orthorhombic Si<sub>3</sub>Ge<sub>2</sub>Sn [Imm2], V<sub>Ge</sub><sup>×</sup> defect (next to 4 Si), 30-atom cell, from the pure elements | DFT (r2SCAN) (remark: doubtful: it includes the strain energy of another functional's geometry) | energy of formation 1.36 eV
HfTiC2 [R-3m], neutral Ti-on-Hf antisite, 28-atom cell, from the pure elements | r²SCAN+rVV10 (remark: doubtful: it includes the strain energy of another functional's geometry) | energy of formation 0.07 eV
monoclinic ScInYGaN<sub>4</sub> [P2/m], V<sub>Y</sub><sup>×</sup> defect, 32-atom cell, from the pure elements | DFT (PBEsol) | energy of formation 8.09 eV
hexagonal Al<sub>2</sub>CO [P-6m2], V<sub>Al</sub><sup>×</sup> defect (next to 3 C and 2 O), 32-atom cell, from the pure elements | DFT (LDA) (remark: doubtful: it includes the strain energy of another functional's geometry) | energy of formation 6.15 eV
monoclinic Al<sub>4</sub>P<sub>3</sub>Sb [Cm], Al<sub>i</sub><sup>×</sup> defect, 32-atom cell, from the pure elements | DFT (r2SCAN) | energy of formation 3.48 eV
trigonal W<sub>2</sub>SSe<sub>3</sub> [P3m1], Se<sub>S</sub><sup>×</sup> defect, 24-atom cell, from the pure elements | PBE+D3(BJ) | energy of formation 0.54 eV
InGaZnO4 [R3m], neutral Ga-on-Zn antisite, 28-atom cell, from the pure elements | SevenNet-l3i5 (machine-learned potential) | energy of formation -0.39 eV
monoclinic GeSi<sub>2</sub>N<sub>4</sub> [P2<sub>1</sub>/m], Si<sub>i</sub><sup>×</sup> defect, 28-atom cell, from the pure elements | SCAN (remark: doubtful: it includes the strain energy of another functional's geometry) | energy of formation 3.97 eV
hexagonal SrPtSb [P-6m2], V<sub>Sb</sub><sup>×</sup> defect, under +0.75% of biaxial strain in the (0001) plane (on the ordered crystal's own axes), 24-atom cell, from the pure elements | DFT (PBEsol) | energy of formation 3.04 eV
rock salt NaCl, Li<sub>i</sub><sup>×</sup> defect, 32-atom cell, Na-rich | AM05 (remark: doubtful: it includes the strain energy of another functional's geometry) | energy of formation 2.04 eV
Ga<sub>2</sub>SeS, S<sub>Se</sub><sup>×</sup> defect in a sheet, 32-atom cell, from the pure elements | MACE-MPA-0 (machine-learned potential) | energy of formation -0.11 eV
MoVS4 [P-6m2], neutral S vacancy (next to 3 V), 24-atom cell, from the pure elements | PBE+D3(BJ) | energy of formation 2.03 eV
trigonal TiCoNiSi<sub>6</sub> [P3m1], H<sub>i</sub><sup>×</sup> defect, 36-atom cell, from the pure elements | PET-OMAD-S (machine-learned potential) | energy of formation 0.10 eV
tetragonal HfZrN<sub>2</sub> [P4/mmm], V<sub>Zr</sub><sup>×</sup> defect, under +1% of biaxial strain in the (001) plane, 32-atom cell, from the pure elements | DFT (PBEsol) (remark: doubtful) | energy of formation 3.30 eV
rhombohedral HgZnSeTe [R3m], Cu<sub>i</sub><sup>×</sup> defect, 28-atom cell, from the pure elements | DFT (LDA) (remark: doubtful) | energy of formation 1.14 eV
β-Si<sub>3</sub>N<sub>4</sub> [P6<sub>3</sub>/m], V<sub>N</sub><sup>×</sup> defect (site 2 of 2), 28-atom cell, N-rich | DFT (PBE) | energy of formation 5.29 eV